First-principles data

Task: estimate the binary-encounter-Bethe (BEB) theory on G0W0 levels//ωB97X-D3(BJ) result for gaseous AlBr3(NCMe) (name: (acetonitrile)tribromoaluminium) (remark: not checked against measurements).
Answer: electron kinetic energy at the ionisation cross-section peak (E_peak) 62 eV

Task: estimate the ωB97X-D3(BJ) result for the transition state for gas-phase addition of NH3 to CrO2Cl2 to form Cr(NH2O)(OH)Cl2 (step 1 of 2 along the triplet reaction coordinate).
Answer: distance between the H and N atoms whose bond is broken in the reaction 1.02 Å, MBO of the H–N bond that breaks in the reaction 0.93, r(H–O) for the bond made in the reaction 2.27 Å, Mayer bond order of the new H–O bond made by the reaction 0.00, r(N–O) for the bond made in the reaction 3.88 Å and Mayer bond order of the new N–O bond made by the reaction 0.00